DFT results

Calculations on Ca$_{3}$Ni$_{4}$Cu$_{4}$ (I-43m, no. 217) with DFT-r2SCAN yield a permittivity at 633 nm (ε1) of -6.5 and a permittivity at 633 nm (ε2) of 16.